Computed values

Calculations on a vacant indium site adjacent to sulfur incorporated on the phosphorus sublattice in zinc-blende InP in F-43m (charge 0, spin 1, about Cs symmetry, nucleus: In with 4 P at 2.54 to 2.56 Å, 2.55 Å from the atom with the most spin, mean of 2 alike) with HSE06 hybrid DFT (remark: the ground state is unsure; the isotropic part lacks core polarization) yield an isotropic ¹¹⁵In hyperfine coupling a of -54.5 MHz and an axial ¹¹⁵In hyperfine coupling b (A∥ = a + 2b) of -1.12 MHz.
Calculations on Bi on In's site in bixbyite In2O3 in Ia-3 (charge +1, spin 1/2, on the In site with 6 O at a mean 2.19 Å, about C2 symmetry, nucleus: In with 6 O at 2.13 to 2.22 Å, 3.89 Å from the atom with the most spin, mean of 2 alike) with r²SCAN on HSE06 geometries (remark: the isotropic part lacks core polarization) yield an isotropic ¹¹⁵In hyperfine coupling a of 23.0 MHz and an axial ¹¹⁵In hyperfine coupling b (A∥ = a + 2b) of 1.15 MHz.